{"formula": "amorphous In-Ga-Zn oxide (In:Ga:Zn = 2:1:3)", "case": "O atom (bonded to 2 In and 2 Zn; 2.77 Å from the defect) at an O vacancy (charge +2; the missing O was bonded to 2 In and 1 Zn; nearest metals Zn at 2.1 Å, In at 2.4 Å, In at 2.8 Å, Zn at 3.1 Å and Zn at 3.1 Å)", "xc": "r2SCAN", "remark": "not checked against measurements; a learned potential made the glass; includes a lasting rearrangement of the glass; without the cell's charged background, about 0.2 eV higher per unit of positive charge; with the core hole its sign may differ", "initial-state O 1s core-level binding energy shift relative to the O average in the defect-free film [eV]": 0.07, "initial-state O 1s core-level binding energy shift relative to the same atom in the defect-free structure [eV]": 0.26}
{"formula": "amorphous Ga-Zn-O with Ga:Zn = 2:1", "case": "O atom (bonded to 2 Ga and 1 Zn; 3.60 Å from the defect) at an O vacancy holding one H (charge +1; as H on metal; the missing O was bonded to 3 Ga; nearest metals Ga at 1.8 Å, Ga at 1.9 Å, Ga at 2.8 Å, Ga at 3.5 Å and Ga at 3.7 Å)", "xc": "r2SCAN", "remark": "not checked against measurements; a learned potential made the glass; includes a lasting rearrangement of the glass; without the cell's charged background, about 0.2 eV higher per unit of positive charge; with the core hole its sign may differ", "initial-state O 1s core-level binding energy shift relative to the O average in the defect-free film [eV]": -0.28, "initial-state O 1s core-level binding energy shift relative to the same atom in the defect-free structure [eV]": -0.06}
{"formula": "amorphous In-Ga-O with In:Ga = 1:2", "case": "O atom (bonded to 1 In and 2 Ga; 2.81 Å from the defect) at an O vacancy holding two H (charge +2; as one H on metal and a hydroxyl; the missing O was bonded to 3 Ga; nearest metals Ga at 2.0 Å, Ga at 2.1 Å, Ga at 2.3 Å, Ga at 2.8 Å and Ga at 3.1 Å)", "xc": "r2SCAN", "remark": "not checked against measurements; a learned potential made the glass; without the cell's charged background, about 0.2 eV higher per unit of positive charge; with the core hole its sign may differ", "initial-state O 1s core-level binding energy shift relative to the O average in the defect-free film [eV]": 0.47, "initial-state O 1s core-level binding energy shift relative to the same atom in the defect-free structure [eV]": 0.10}
{"formula": "melt-quenched amorphous InGaZnO4 (quench rate 3 K/ps)", "case": "O atom (bonded to 2 In and 2 Zn; to 1 In and 2 Zn without the defect; 2.53 Å from the defect) at an O vacancy with one H 2.2 Å away (charge -1; as H on metal; the missing O was bonded to 1 In, 1 Ga and 2 Zn; the metals nearest to the vacant site are Ga at 1.7 Å, Zn at 1.8 Å, Zn at 2.3 Å, In at 2.4 Å and Zn at 2.9 Å)", "xc": "r2SCAN", "remark": "not checked against measurements; a learned potential made the glass; metals trap two of the electrons, and in HSE06 such forms are almost never as stable as charge +1; without the cell's charged background, about 0.2 eV higher per unit of positive charge; with the core hole its sign may differ", "initial-state O 1s core-level binding energy shift relative to the O average in the defect-free film [eV]": -0.20, "initial-state O 1s core-level binding energy shift relative to the same atom in the defect-free structure [eV]": 0.07}
{"formula": "amorphous In-Ga-O with In:Ga = 2:1", "case": "O atom (bonded to 3 In; 3.27 Å from the defect) at interstitial H (charge -1; as H on metal; nearest metals Ga at 1.6 Å, In at 2.1 Å, In at 2.6 Å, In at 3.2 Å and In at 3.5 Å)", "xc": "r2SCAN", "remark": "not checked against measurements; a learned potential made the glass; usually not the lowest form at this charge; without the cell's charged background, about 0.2 eV higher per unit of positive charge; with the core hole its sign may differ", "initial-state O 1s core-level binding energy shift relative to the O average in the defect-free film [eV]": -0.07, "initial-state O 1s core-level binding energy shift relative to the same atom in the defect-free structure [eV]": 0.03}
{"formula": "amorphous In-Zn-O with In:Zn = 1:2", "case": "O atom (bonded to 4 In; 3.35 Å from the defect) at an O vacancy holding two H (charge +2; as one H on metal and a hydroxyl; the missing O was bonded to 1 In and 3 Zn; nearest metals Zn at 1.7 Å, In at 1.9 Å, Zn at 2.2 Å, Zn at 2.7 Å and In at 3.3 Å)", "xc": "r2SCAN", "remark": "not checked against measurements; a learned potential made the glass; without the cell's charged background, about 0.2 eV higher per unit of positive charge; with the core hole its sign may differ", "initial-state O 1s core-level binding energy shift relative to the O average in the defect-free film [eV]": 0.20, "initial-state O 1s core-level binding energy shift relative to the same atom in the defect-free structure [eV]": -0.02}
{"formula": "amorphous InGaZnO_x (In/Ga/Zn molar ratio 2/3/1)", "case": "O atom (bonded to 1 In, 2 Ga and 1 Zn; 3.80 Å from the defect) at interstitial H (charge -1; as a hydroxyl; nearest metals Ga at 2.5 Å, In at 2.7 Å, Ga at 2.9 Å, In at 2.9 Å and Ga at 3.1 Å)", "xc": "r2SCAN", "remark": "not checked against measurements; a learned potential made the glass; metals trap two of the electrons, and in HSE06 such forms are almost never as stable as charge +1; without the cell's charged background, about 0.2 eV higher per unit of positive charge; with the core hole its sign may differ", "initial-state O 1s core-level binding energy shift relative to the O average in the defect-free film [eV]": 0.27, "initial-state O 1s core-level binding energy shift relative to the same atom in the defect-free structure [eV]": -0.07}
{"formula": "amorphous Ga-Zn oxide (Ga:Zn = 1:1)", "case": "O atom (bonded to 2 Ga and 1 Zn; 3.33 Å from the defect) at an O vacancy holding two H (charge +2; as one H on metal and a hydroxyl; the missing O was bonded to 2 Ga and 1 Zn; nearest metals Ga at 1.5 Å, Zn at 2.4 Å, Ga at 2.5 Å, Zn at 3.1 Å and Zn at 3.3 Å)", "xc": "r2SCAN", "remark": "not checked against measurements; a learned potential made the glass; without the cell's charged background, about 0.2 eV higher per unit of positive charge; with the core hole its sign may differ", "initial-state O 1s core-level binding energy shift relative to the O average in the defect-free film [eV]": -0.52, "initial-state O 1s core-level binding energy shift relative to the same atom in the defect-free structure [eV]": 0.18}